Q: What does r²SCAN + spin-orbit coupling give for monoclinic Tl2BaSn2S4 in C2/m?
A: The valence spin splitting is 0.00 meV, the valence spin splitting coefficient α is 0.00 eV Å, the conduction spin splitting is 0.00 meV and the conduction spin splitting coefficient α is 0.00 eV Å.

Task: estimate the HSE06 result for hexagonal Ba6Sn2Ge in P-62m.
Answer: theoretical band gap with spin-orbit coupling 0.00 eV

Task: estimate the r²SCAN result for tetragonal Tb2Au2In in P4/mbm.
Answer: plasma frequency 3.79 eV, rms Fermi velocity 4.42 ×10⁵ m/s, resistivity times mean free path 17.4 ×10⁻¹⁶ Ω m², lowest plasma frequency 2.87 eV, highest plasma frequency 5.16 eV and resistivity times mean free path along best axis 10.1 ×10⁻¹⁶ Ω m²

Task: estimate the r²SCAN+rVV10 result for CsRb2AgS2 in Pnnm.
Answer: quadrupole coupling size (Rb) 8.55 MHz, highest NQR line (Rb) 4.38 MHz, field gradient Vzz (Ag) -25.4 ×10²¹ V/m², field gradient's asymmetry (Ag) 0.02, field gradient Vzz (S) 7.35 ×10²¹ V/m² and field gradient's asymmetry (S) 0.02

Q: What does r²SCAN give for cubic MoMn4Al in F-43m?
A: The states at the Fermi level is 0.63 per eV per atom.

Task: estimate the r²SCAN result for tetragonal Pd4Pt5Cu in P4/mmm (remark: metallic, and in good metals electrons carry most of the heat).
Answer: bulk over shear modulus 3.52, longitudinal sound speed 4.32 km/s, transverse sound speed 1.96 km/s, mean sound speed 2.21 km/s, Debye temperature 268 K and minimum lattice thermal conductivity 0.76 W/(m K)

Q: What does r²SCAN+rVV10 shifted to the HSE06 gap give for Cs5Tc2N6 in C2/c?
A: The refractive index at long wavelengths is 2.17, the electronic permittivity is 4.72, the refractive index at 589 nm is 2.35, the birefringence at long wavelengths is 0.224, the birefringence at 589 nm is 0.413 and the onset of direct absorption at 1 per μm is 1.46 eV.

Task: estimate the r²SCAN+rVV10 result for C34H20CaO8 in P-1.
Answer: electron mass (at 7° from a) 5.9 m_e, electron mass (at 24° from [1−1−1]) 16 m_e and electron mass (at 7° from [01−1]) 38 m_e

Q: What does r²SCAN give for tetragonal BaAg2Sn2 in I4/mmm?
A: The permittivity at 633 nm (ε1) is -10 and the permittivity at 633 nm (ε2) is 11.

Task: estimate the r²SCAN result for orthorhombic Pt6B in Fddd.
Answer: volume 14.4 Å³/atom

Q: What does r²SCAN+rVV10 give for TlBiIn2I6 in R3?
A: The mean Bader basin volume (Tl) is 32.5 Å³, the mean Bader basin volume (Bi) is 24.6 Å³, the mean Bader basin volume (In) is 34.2 Å³ and the mean Bader basin volume (I) is 51.9 Å³.

Q: What does r²SCAN give for monoclinic Ba2Cu(BO3)2 in C2/m?
A: The electron mass (along b) is 1.5 m_e.

Q: What does r²SCAN give for BaC2O4 in P-1?
A: The electrons per atom (filled shells, Ba 5p) is 6.0, the band centre from the valence band top (filled shells, Ba 5p) is -10.50 eV, the electrons per atom (filled shells, C 2p) is 1.9, the band centre from the valence band top (filled shells, C 2p) is -6.25 eV, the electrons per atom (filled shells, O 2p) is 4.8 and the band centre from the valence band top (filled shells, O 2p) is -3.10 eV.

Task: estimate the r²SCAN result for Ti3AuO in Cmcm.
Answer: shear modulus 79.9 GPa, Young's modulus 208 GPa, Poisson ratio 0.30, density 8.41 g/cm³, hydrostatic bulk modulus 176 GPa and universal anisotropy index 0.06

Task: estimate the r²SCAN result for orthorhombic Na2SiP2 in Ibam.
Answer: elastic constant (C11) 44.7 GPa, elastic constant (C12) 38.0 GPa, elastic constant (C13) 14.5 GPa, elastic constant (C22) 59.5 GPa, elastic constant (C23) 11.3 GPa and elastic constant (C33) 84.9 GPa

Task: estimate the r²SCAN+rVV10 result for Sr2CaIn2Sb4 in C2/m.
Answer: shear modulus 16.3 GPa, Young's modulus 42.6 GPa, Poisson ratio 0.31, density 5.37 g/cm³, hydrostatic bulk modulus 36.0 GPa and universal anisotropy index 0.35

Task: estimate the r²SCAN+rVV10 result for AuSbP2F12 in P21/c.
Answer: mean Bader charge (Au) 0.22 e, mean Bader charge (Sb) 3.39 e, mean Bader charge (P) 2.77 e and mean Bader charge (F) -0.76 e

Q: What does r²SCAN give for hexagonal ScZn5 in P6/mmm?
A: The mean interband ε2 from 800 to 2500 nm is 21.

Q: What does r²SCAN+rVV10 give for LaScTe2 in R3m (remark: metallic, and in good metals electrons carry most of the heat)?
A: The bulk over shear modulus is 1.85, the longitudinal sound speed is 4.17 km/s, the transverse sound speed is 2.34 km/s, the mean sound speed is 2.60 km/s, the Debye temperature is 251 K and the minimum lattice thermal conductivity is 0.52 W/(m K).

Task: estimate the r²SCAN+rVV10 result for Rb2PbThSe4 in P2/m.
Answer: nearest neighbours (Th–Se) 2.89 Å, nearest neighbours (Pb–Se) 3.08 Å and nearest neighbours (Rb–Se) 3.37 Å

Q: What does r²SCAN give for monoclinic La2RhGa3 in Cm?
A: The colour CIELAB (L*) is 78, the colour CIELAB (a*) is 1, the colour CIELAB (b*) is 1 and the colour CIELAB (C*) is 2.

Task: estimate the r²SCAN result for tetragonal La2NiPt4Sn3 in P-4m2.
Answer: mean Bader basin volume (La) 22.3 Å³, mean Bader basin volume (Ni) 14.6 Å³, mean Bader basin volume (Pt) 24.9 Å³ and mean Bader basin volume (Sn) 19.1 Å³

Q: What does r²SCAN give for orthorhombic V2B in Fddd?
A: The density is 5.98 g/cm³.

Q: What does r²SCAN give for tetragonal LaY3Al4 in P4/mmm?
A: The mean Bader basin volume (La) is 24.7 Å³, the mean Bader basin volume (Y) is 17.9 Å³ and the mean Bader basin volume (Al) is 29.3 Å³.

Q: What does r²SCAN give for Ti2Pt2Zn in P4/mbm?
A: The width of hyperbolic range is 0.00 eV and the mean interband ε2 from 800 to 2500 nm is 44.

Q: What does r²SCAN+rVV10 give for the 99Ru Mössbauer resonance in monoclinic Pb2RuCl8 in C2/m?
A: The isomer shift against Ru metal (Ru) is -0.40 mm/s, the quadrupole coupling (Ru) is 0.79 mm/s, the field gradient Vzz (Ru) is 10.3 ×10²¹ V/m² and the field gradient's asymmetry (Ru) is 0.09.

Q: What does r²SCAN+U+rVV10 give for orthorhombic Rb2CuICl3 in Aea2?
A: The electrons per atom (filled shells, Rb 4p) is 6.0, the band centre from the valence band top (filled shells, Rb 4p) is -9.21 eV, the electrons per atom (filled shells, Cu 3d) is 9.4, the band centre from the valence band top (filled shells, Cu 3d) is -3.26 eV, the electrons per atom (filled shells, I 5p) is 5.6 and the band centre from the valence band top (filled shells, I 5p) is -0.78 eV.

In the lab, BiNbO4 (phase not stated) shows a band gap of 3.5 eV.
Q: What does GW (G0W0@r²SCAN) give for monoclinic BiNbO4 in C2/c?
A: The theoretical band gap is 3.91 eV.

Task: estimate the r²SCAN result for Rh2PdInB in P4/mmm.
Answer: resistivity times mean free path along worst axis 60.8 ×10⁻¹⁶ Ω m²

Q: What does r²SCAN give for Y2Au4ZnAl3 in P-4m2?
A: The absorption of a small sphere in water (400 to 700 nm) is 25 μm²/μm³ and the absorption of a small sphere in water (700 to 1350 nm) is 4.8 μm²/μm³.

Task: estimate the r²SCAN result for ZrGeSb in P4/nmm.
Answer: reflectance (450 nm) 52 %, reflectance (550 nm) 50 %, reflectance (633 nm) 49 % and reflectance (650 nm) 48 %

Q: What does r²SCAN give for monoclinic Ba2In3Sn in Cm?
A: The unscreened plasma energy of free electrons is 2.38 eV, the least unscreened plasma energy over polarisations is 1.89 eV, the lowest plasmon is 10.41 eV, the sunlight absorbed by an opaque piece is 47 %, the daylight through a 10 nm film is 20 % and the width of hyperbolic range is 0.00 eV.